DFT results

## Au2SmLiP2 [#164]
BEEF-vdW results
DOS within ~0.2 eV of EF: 1.329 states/eV per atom
spin polarization P close to the Fermi level: 84.39 %
largest atomic spin magnetic moment: 5.375 Bohr magnetons